pristine Cu(100), ordered monolayer of the thiol C8H18S (R-SH → RS* + ½ H2, R = octyl), 2-molecule cell, 4.51 molecules/nm²
functional: rev-vdW-DF2
remark: without the metal adatoms that real thiolates bind
tail gauche bond count: 0 per cell
avg. no. of bonds to substrate: 4 per molecule
average distance from the adsorbate's S to the surface Cu atoms it is bonded to: 2.34 angstrom